According to r2SCAN on HSE06 geometries, a magnesium–carbon defect pair (Mg(Si)–C(Si)) in 4H-carborundum (4H polytype, charge -1, spin 1/2, on the quasi-cubic site of Si and the quasi-cubic site of Si, about C1 symmetry, nucleus: Si with 4 C at 1.87 to 1.92 Å, 4.29 Å from the atom with the most spin) has a Voronoi atomic spin population ρ of 0.013 electrons. At the PBEsol on HSE06 geometries level, a tungsten–aluminum defect pair (W(Hf)–Al(Zr)) in hafnium zirconate (Pc) (polar orthorhombic phase, Hf and Zr in alternate (001) planes, charge +2, spin 1/2, about C1 symmetry, nucleus: W with 7 O at 1.83 to 2.20 Å, part of the defect, 3.27 Å from the atom with the most spin) shows a Voronoi atomic spin population ρ of -0.001 electrons. At the DD-PBE0 on HSE06 geometries level, a silicon–niobium defect pair (Si(Hf)–Nb(Hf)) in m-hafnium dioxide (charge 0, spin 1/2, about C1 symmetry, nucleus: Hf with 7 O at 2.06 to 2.24 Å, 3.42 Å from the atom with the most spin) shows a Voronoi atomic spin population ρ of 0.005 electrons. At the PBEsol on HSE06 geometries level, a selenium–gold defect pair (Se(Si)–Au(Si)) in diamond cubic elemental silicon (Fd-3m) (charge 0, spin 1/2, about Cs symmetry, nucleus: Se with 3 Si at 2.42 Å and 1 Au at 2.76 Å, part of the defect, 2.76 Å from the atom with the most spin) (remark: not a gapped ground state in this method; sensitive to the k-mesh) shows a Voronoi atomic spin population ρ of 0.014 electrons. According to PBEsol on HSE06 geometries, a tantalum–nitrogen defect pair (Ta(Zr)–N(O)) in baddeleyite (zirconium oxide) (charge +1, spin 1/2, on the O site with 3 Zr at a mean 2.09 Å, about C1 symmetry, nucleus: Ta with 6 O at 1.93 to 2.20 Å and 1 N at 2.03 Å, part of the defect, 2.03 Å from the atom with the most spin) (remark: this charge is never the stable one) has a Voronoi atomic spin population ρ of -0.011 electrons. According to DD-PBE0 on HSE06 geometries, an yttrium–nitrogen defect pair (Y(La)–N(O)) in hexagonal lanthanum(III) oxide (charge 0, spin 1/2, on the O site with 6 La at a mean 2.73 Å, about Cs symmetry, nucleus: La with 6 O at 2.36 to 2.72 Å and 1 N at 2.71 Å, 2.71 Å from the atom with the most spin, mean of 2 alike) has a Voronoi atomic spin population ρ of 0.011 electrons.